Computed values

crystal & case & method & remark & lowest-energy charge state with the Fermi level at the valence-band maximum of monoclinic HfO₂ [e] & equilibrium charge state q for E_F at the monoclinic HfO₂ CBM [e] \\
\hline
O vacancy with 2 Al in place of 2 Hf beside it near the interface of monoclinic HfO2(001) on amorphous SiO2 & interface 1, 0.7 Å deep in the monoclinic HfO₂ & DFT-HSE06 & one site in one model; shallow levels aren't counted & 2 & -2 \\